First-principles data

| compound | symmetry | method | DOS within ~0.2 eV of EF [states/eV per atom] |
|---|---|---|---|
| trigonal HfW2N3 | P-3m1, no. 164 | DFT-PBE | 0.417 |